According to PBEsol+SOC, RbLi2Bi [Pmmn] has a volume of 30.5 Å³ per atom.